crystal & symmetry & case & theory & result \\
\hline
HfNiRuZn & Pmmm, No. 47 & Fe(Ni) defect, on 1 of 8 sublattice sites & r²SCAN & unit cell dimension a 3.388 Å; b lattice parameter 4.082 Å; lattice constant c 4.144 Å; average of the 12 shortest interatomic distances from the doping site 2.756 Å; change in cell volume per atom 0.391 % \\
Cu₄HfSc₅ & P4/mmm, No. 123 & Nb(Hf) defect, on 1 of 4 sublattice sites & r²SCAN & unit cell dimension a 3.205 Å; lattice constant c 17.58 Å; average of the 12 shortest interatomic distances from the doping site 3.170 Å; change in cell volume per atom -0.845 % \\